Calculated properties

At the r²SCAN level, a FeCuAl₂(331) slab (Fm3̄m) shows a work function of 4.60 eV.
At the r2SCAN+rVV10 level, a Sc₆Cu₂O(101̄) slab (P2₁/c) shows a surface energy of 1.76 J/m².